Calculated properties

* TiPt2 (Cmcm): MACE-MPA-0 (machine-learned potential) B0 197 GPa
* Ti3Ta3C4N2 (P4mm): PET-OMAD-S (machine-learned potential) (remark: without LO-TO splitting) highest Γ-point phonon frequency 711 cm⁻¹
* K5H4Cl (Immm): BLYP mean clamped-ion dielectric constant 2.544, n_avg (long-wavelength limit, mean over directions) 1.595
* Au6Sb3TeSe2 (Cm): PET-OMAD-S (machine-learned potential) arithmetic mean of the Voigt and Reuss shear moduli 19.99 GPa, Hill-averaged Young's modulus 55.65 GPa, maximum phonon frequency at Γ (simulation cell) 159.3 cm⁻¹, enthalpy of mixing ΔH_mix from the R3m end members Au2SbTe and Au2SbSe 4.889 meV per atom, Poisson's ratio (Voigt–Reuss–Hill average) 0.392, longitudinal wave velocity of the polycrystalline aggregate 3.126 km s⁻¹